Simulation summary

PdNi3N (Cm) was studied in HSE06 hybrid DFT (remark: doubtful: the average over energy may be far from the value at the Fermi level itself, and can even change the other way), where its density of states N(E) averaged over approximately EF ± 0.4 eV equals 0.376 states/eV per atom. Within HSE06+D3(BJ), HfZr2PtTe8 (P3m1) is found to have a density of states N(E) averaged over approximately EF ± 0.4 eV of 0.187 states/eV per atom. Within MS-B86bl, O substituting for N (next to 4 Nb and 2 Zr) in ZrNbCN (Pmm2) (1 in 8) is found to have a density of states N(E) averaged over approximately EF ± 0.4 eV of 0.283 states/eV per atom. Within GGA-PBEsol, Sn3Ge4C (R3m) is found to have a density of states N(E) averaged over approximately EF ± 0.4 eV of 0.197 states/eV per atom and a ΔH_mix relative to Sn3Ge5 (P-43m) and Sn3C5 (P-43m) of 99.79 meV/atom. A neutral vacant Pd site in Ti6PdIn (Pm-3) (32-atom cell) was studied in r2SCAN+SOC, where its density of states N(E) averaged over approximately EF ± 0.4 eV equals 1.231 states/eV per atom. Within GGA-PBEsol, C replacing P (next to 2 Co, 1 Fe and 1 P) in FeCoP4 (P2/m) (1 in 16) is found to have a density of states N(E) averaged over approximately EF ± 0.4 eV of 0.326 states/eV per atom, an electron spin polarization in an energy window around EF of -4.09 %, a total spin magnetic moment of the cell of 0.471 μB and a largest single-site spin moment (m_max) of 0.146 μB. Within r2SCAN+D3(BJ)+SOC, a neutral interstitial N atom in SrLaAuGe (F-43m) (32-atom cell) is found to have a density of states N(E) averaged over approximately EF ± 0.4 eV of 0.277 states/eV per atom. Within MS0, Ge replacing Ga in NbZn2Ga (P4/mmm) (1 in 8) is found to have a density of states N(E) averaged over approximately EF ± 0.4 eV of 0.219 states/eV per atom.